Simulation summary

We ran ωB97M(2) with measured sublimation enthalpies on the reaction Ru(PF3)5(g) + 15 H2(g) → Ru(s) + 5 PH3(g) + 15 HF(g) (remark: the same calculation in ωB97M-V missed its lab check) and found that its enthalpy of reaction at 298 K is 9.89 eV.
When the reaction Ti(N(CH3)2)3Cp(g) + 3/2 [AlI3]2(g) + 11/2 H2(g) → Al3Ti(s) + 3 CH3NCH2(g) + 5/2 C2H4(g) + 9 HI(g) is calculated with ωB97M-V with measured sublimation enthalpies and rev-vdW-DF2's formation energy of the solid (remark: this method missed its lab check), the enthalpy of reaction at 298 K is 13.17 eV.
We ran ωB97M-V with measured sublimation enthalpies on the reaction MoBr4(g) + 2 Al(CH3)3(g) → Mo(s) + 2 Al(CH3)Br2(g) + 2 C2H6(g) (remark: this method missed its lab check) and found that its enthalpy of reaction at 298 K is -5.68 eV.
We ran ωB97M-V with measured sublimation enthalpies on the reaction Ir(MeCp)(cod)(g) + 9/2 CH3CH(CH3)OH(g) → Ir(s) + 9/2 CH3C(CH3)O(g) + 7 C2H4(g) (cod: 1,5-cyclooctadiene) (remark: this method missed its lab check) and found that its enthalpy of reaction at 298 K is 4.64 eV.
When the reaction Rh(hfac)(CO)2(g) + 8/7 (CH3)3CNH2(g) → Rh(s) + 45/14 C2H2(g) + 8/7 HCN(g) + 4 CO(g) + 6 HF(g) (hfac: hexafluoroacetylacetonate) is calculated with ωB97M-V with measured sublimation enthalpies (remark: this method missed its lab check), the enthalpy of reaction at 298 K is 9.00 eV.
We ran ωB97M-V with measured sublimation enthalpies and rev-vdW-DF2's formation energy of the solid on NiSi2(s) formation via Ni(CH2CHCH2)2(g) + 2 SiH2I2(g) → NiSi2(s) + 3 C2H2(g) + 4 H2(g) + 2 I2(g) (remark: this method missed its lab check) and found that its enthalpy of reaction at 298 K is 6.35 eV.
When the reaction 2 RuCl4(g) + 17/3 SiH3N(CH3)2(g) → Ru2Si3(s) + 8/3 SiHCl3(g) + 17/3 CH3NCH2(g) + 10 H2(g) is calculated with ωB97M-V with measured sublimation enthalpies and rev-vdW-DF2's formation energy of the solid (remark: this method missed its lab check), the enthalpy of reaction at 298 K is -7.91 eV.
When MoSi2(s) formation via MoCl4(g) + 4 SiH4(g) → MoSi2(s) + 2 SiCl2(g) + 8 H2(g) is calculated with CCSD(T) with measured sublimation enthalpies and rev-vdW-DF2's formation energy of the solid, the enthalpy of reaction at 298 K is -2.68 eV.